Crystal	Symmetry	Functional	Result
ZrCu4Zn	F-43m, no. 216	r²SCAN	Hill-averaged Poisson ratio 0.308; speed of sound (longitudinal, polycrystalline) 5.294 km/s; transverse acoustic velocity v_T in polycrystalline form 2.787 km/s; θ_D from the mean sound velocity 389.0 K
FePd2Ga	P4/mmm	GGA-PBEsol	Hill-averaged Poisson ratio 0.357; speed of sound (longitudinal, polycrystalline) 5.005 km/s; transverse acoustic velocity v_T in polycrystalline form 2.361 km/s; θ_D from the mean sound velocity 330.1 K
Ta3Ru	Pm-3n	GGA-PBEsol	Hill-averaged Poisson ratio 0.321; speed of sound (longitudinal, polycrystalline) 4.889 km/s; transverse acoustic velocity v_T in polycrystalline form 2.512 km/s; θ_D from the mean sound velocity 327.9 K
BeCd3S4	P-43m, no. 215	vdW-DF2	Hill-averaged Poisson ratio 0.324; speed of sound (longitudinal, polycrystalline) 4.529 km/s; transverse acoustic velocity v_T in polycrystalline form 2.311 km/s; θ_D from the mean sound velocity 267.0 K
V3PdN	Pm-3m	HSE	Hill-averaged Poisson ratio 0.407; speed of sound (longitudinal, polycrystalline) 6.527 km/s; transverse acoustic velocity v_T in polycrystalline form 2.583 km/s; θ_D from the mean sound velocity 383.2 K
Mn7Fe	Fm-3m, no. 225	r²SCAN	Hill-averaged Poisson ratio 0.277; speed of sound (longitudinal, polycrystalline) 7.541 km/s; transverse acoustic velocity v_T in polycrystalline form 4.189 km/s; θ_D from the mean sound velocity 635.4 K
CaP2GeO6	R-3, no. 148	r²SCAN	Hill-averaged Poisson ratio 0.354; speed of sound (longitudinal, polycrystalline) 5.437 km/s; transverse acoustic velocity v_T in polycrystalline form 2.586 km/s; θ_D from the mean sound velocity 362.0 K
Hf7AlN2	Fm-3m, no. 225	LDA	Hill-averaged Poisson ratio 0.298; speed of sound (longitudinal, polycrystalline) 4.695 km/s; transverse acoustic velocity v_T in polycrystalline form 2.519 km/s; θ_D from the mean sound velocity 327.1 K
fluorite-type MgH2	-	r²SCAN	Hill-averaged Poisson ratio 0.335
Cu9NTe3	Pm-3m, no. 221	r²SCAN	Hill-averaged Poisson ratio 0.435; speed of sound (longitudinal, polycrystalline) 3.665 km/s; transverse acoustic velocity v_T in polycrystalline form 1.242 km/s; θ_D from the mean sound velocity 167.6 K
SiF4	I-43m, no. 217	rVV10	Hill-averaged Poisson ratio 0.302
Nb2MoRu	Fm-3m	r²SCAN	Hill-averaged Poisson ratio 0.303; speed of sound (longitudinal, polycrystalline) 6.261 km/s; transverse acoustic velocity v_T in polycrystalline form 3.327 km/s; θ_D from the mean sound velocity 437.6 K